formula & system & functional & remark & result \\
\hline
amorphous SiO$_2$ with 4.1 OH/nm² & reaction O-H* + Hf(OtBu)4 → O-Hf(OtBu)3* + tBuOH (Hf(OtBu)4 = tetrakis(tert-butoxo)hafnium) at a full inhibitor layer of (dimethylamino)trimethylsilane (bound by SiMe3(NMe2) + H* → SiC3H9* + C2H7N; 2.8 per nm²), less one molecule per cell,, 1.45 nm² cell & rev-vdW-DF2//r2SCAN+rVV10 & not checked against measurements; one patch of a glass that a learned potential made; the slab has a lower form & energy of the transition state with respect to the separated reactants -0.01 eV; activation barrier relative to the adsorbed state 0.80 eV; adsorbed-product state energy with respect to the isolated reactants -0.65 eV; overall energy change of reaction from isolated reactants to isolated products -0.20 eV \\
clean ruthenium (0001) surface & reaction RuO4 → RuO3* + O* at a full inhibitor layer of butyl(dimethylamino)dimethylsilane (bound by SiMe2(nBu)(NMe2) → SiC8H20N* + ½ H2; 1.9 per nm²), less one molecule per cell,, 1.57 nm² cell & r2SCAN+rVV10 & not checked against measurements; an unconfirmed saddle & energy of the transition state with respect to the separated reactants -5.40 eV; shift of the transition-state energy by the inhibitor, inhibited less uninhibited surface, each at its best site -0.13 eV \\
a-Si$_3$N$_4$ surface bearing 4.3 NH$_2$ groups and 4.3 NH groups per nm² & reaction N-H* + MoO2Cl2 → N-MoO2Cl* + HCl at a full inhibitor layer of benzenethiol (bound by PhSH + NH2* → C6H5S* + NH3; 3.4 per nm²), less one molecule per cell,, 1.16 nm² cell & rev-vdW-DF2//r2SCAN+rVV10 & not checked against measurements; its edge-sharing tetrahedra may be unusually reactive; one patch of a glass that a learned potential made; the slab has a lower form & energy of the transition state with respect to the separated reactants 0.41 eV; activation barrier relative to the adsorbed state 1.27 eV \\
clean tungsten (110) surface & reaction [C2H3O2]* + AlMe3 → Me* + [C2H3O2]AlMe2* (AlMe3 = trimethylaluminium) at a full inhibitor layer of acetic acid (bound by AcOH → C2H3O2* + ½ H2; 7.4 per nm²), less one molecule per cell,, 1.48 nm² cell & optB88-vdW//r2SCAN+rVV10 & not checked against measurements; from a constrained structure, not a true saddle & energy of the transition state with respect to the separated reactants 2.40 eV; activation barrier relative to the adsorbed state 2.56 eV \\
amorphous Al$_2$O$_3$ with 7.2 OH/nm² & reaction [C2H3O2]* + Mo(CO)6 → [C2H3O2]Mo(CO)5* + CO at a full inhibitor layer of acetic acid (bound by AcOH + OH* → C2H3O2* + H2O; 5.4 per nm²), 1.11 nm² cell & rev-vdW-DF2//r2SCAN+rVV10 & not checked against measurements; one patch of a glass that a learned potential made; the reference layer relaxed to a lower form; the slab has a lower form & energy of the transition state with respect to the separated reactants 0.92 eV; activation barrier relative to the adsorbed state 1.32 eV; adsorbed-product state energy with respect to the isolated reactants 0.31 eV; overall energy change of reaction from isolated reactants to isolated products 0.45 eV \\
clean (100)-oriented TiN surface & reaction WF6 → WF5* + F* at a full inhibitor layer of acetylacetone (enol) (bound by Hacac → C5H7O2* + ½ H2; 3.4 per nm²), less one molecule per cell,, 1.78 nm² cell & optB88-vdW//r2SCAN+rVV10 & not checked against measurements; the top may be a constrained point on the way into the layer & energy of the transition state with respect to the separated reactants -0.82 eV; shift of the transition-state energy by the inhibitor, inhibited less uninhibited surface, each at its best site 1.82 eV \\
amorphous HfO$_2$ with 6.7 OH/nm² & reaction O-H* + Hf(MeCp)2Me(OMe) → O-Hf(MeCp)2Me* + MeOH (Hf(MeCp)2Me(OMe) = methoxo(methyl)bis(methylcyclopentadienyl)hafnium) at a full inhibitor layer of trimethoxy(propyl)silane (bound by Si(nPr)(OMe)3 + H* → SiC5H13O2* + CH4O; 2.5 per nm²), less one molecule per cell,, 1.19 nm² cell & r2SCAN+rVV10 & not checked against measurements; from a constrained structure, not a true saddle; one patch of a glass that a learned potential made; the products lie above the transition state & energy of the transition state with respect to the separated reactants 0.51 eV; shift of the transition-state energy by the inhibitor, inhibited less uninhibited surface, each at its best site 1.22 eV \\
wurtzite-type CoO(0001) surface with a bridging OH coverage of 5.7 nm⁻² (model of the native oxide of Co) & reaction [C5H7O2]* + Ru(EtCp)2 → EtCp* + [C5H7O2]Ru(EtCp)* (Ru(EtCp)2 = bis(ethylcyclopentadienyl)ruthenium) at a full inhibitor layer of acetylacetone (enol) (bound by Hacac + OH* → C5H7O2* + H2O; 2.8 per nm²), 1.40 nm² cell & HSE06-D3(BJ)//r2SCAN+rVV10 & not checked against measurements; a structure isn't fully relaxed; from a constrained structure, not a true saddle & energy of the transition state with respect to the separated reactants 6.42 eV; activation barrier relative to the adsorbed state 7.17 eV \\